Computed values

| Compound | Space group | System | Functional | Remark | Result |
|---|---|---|---|---|---|
| ThNiSn | Pnma | - | r²SCAN | - | magnetic moment per atom 0.0 μB/atom |
| lithium beryllium silicate | I-4, tetragonal | - | r²SCAN | - | magnetic moment per atom 0.0 μB/atom |
| NiSi2 on Si, type A, Pd first, 1/3 Al in plane 1, doped to 2.5 × 10²⁰ cm⁻³ | - | - | GGA-PBEsol | - | work of separation 2.29 J/m² |
| GaSb, doped with 10^20.7 cm⁻³ Be, grown at 700 °C with anion share 1 | - | - | VASP (PBEsol with hybrid band edges) | - | thermal ionisation energy of the acceptor 0.0101 eV; log10 of the solid solubility limit in atoms/cm³ 20.13 |
| Si center in Al36Ga12N48 | - | - | HSE (32% exact exchange) | - | excess energy over the unstrained binary constituents 8 meV per cation |
| LiLuO2(001) surface | I41/amd, tetragonal | - | r²SCAN | - | γ_surf 0.9 J/m² |
| CaCuSi | P63/mmc, hexagonal | - | r²SCAN | - | volume 20 Å³ per atom |
| B2 PdBe | Pm-3m, cubic | - | r²SCAN | - | magnetic moment per atom 0.0 μB/atom |
| dihafnium sulfide | P63/mmc, hexagonal | - | r2SCAN+rVV10 | - | theoretical band gap 0.0 eV |
| 10^19 cm⁻³ Be-doped BP from growth at 800 °C and anion share 0.5 | - | - | VASP (PBEsol) | - | log10 p (cm^-3) 18.87; log10 of the solid solubility limit in atoms/cm³ 18.82; supersaturation Δμ 0.0754 eV |
| YPtGe2 | Immm, orthorhombic | - | GGA-PBEsol | - | volume 19 Å³ per atom |
| LaLuGe(001) surface | P4/nmm, tetragonal | - | r2SCAN+rVV10 | - | workfunction 2.6 eV |
| Pd(100) surface kept at 380 K and dosed with silver at 100 ML/s | - | - | GGA-PBE | - | terrace diffusion barrier E_d 0.474 eV; migration barrier over a descending step 0.468 eV |
| IrB3S3 | Cmc21, orthorhombic | - | r²SCAN | - | theoretical lowest direct bandgap 2.70 eV |
| Ba4Al2Hf2O11 | P63/mmc, hexagonal | compare: mixture | RPBE | - | RPBE equilibrium volume 15.23 Å³ per atom; ΔE_f (RPBE) -2.915 eV/atom |
| TaWSi4 | F222, orthorhombic | - | r²SCAN | - | density ρ 9.51 g/cc; energy relative to competing phases 49 meV per atom; crystal binding energy relative to isolated atoms 6.10 eV/atom; DOS(E_F) 0.22 per eV per atom |
| Li15Mg2Ga15O32 | R-3m | - | r²SCAN | - | hydrogenic donor binding energy 34.00 meV; effective Bohr radius of a hydrogenic donor 13.7 Å; ε_static (point-charge screening) 15.2 |
| Ac2RuIn | Pmmn, orthorhombic | non-spin-polarized | r2SCAN+rVV10 | - | density ρ 9.09 g/cc; crystal binding energy relative to isolated atoms 4.57 eV/atom; DOS(E_F) 0.818 per eV per atom |
| W2Se2IBr | P-4m2 | (001) surface | r2SCAN+rVV10 | - | VBM depth below vacuum (semi-local functional) 4.71 eV; electron affinity (semilocal DFT) 3.43 eV |
| NV⁻ in 3C-SiC with side Ge at (−2, −2, 0)% strain, 2.24% ¹³C and 2% ²⁹Si | - | - | r2SCAN hyperfine tensors in a cluster-correlation expansion | - | Ramsey coherence time T_2* 0.764 µs; T_2 1.47 ms |
| LuSF | P-3m1, trigonal | - | r²SCAN | - | formation energy per atom -3.2 eV/atom |
| BeCd3 | P63/mmc, hexagonal | - | r²SCAN | - | density ρ 7.62 g/cc; crystal binding energy relative to isolated atoms 1.44 eV/atom; DOS(E_F) 0.215 per eV per atom |
| BaGa2Te4 | P4/nbm, tetragonal | - | r2SCAN+rVV10 | - | magnetic moment per atom 0.0 μB/atom |
| zircon erbium orthovanadate | - | - | r²SCAN | 4f moments left out | magnetic moment per atom 0.0 μB/atom |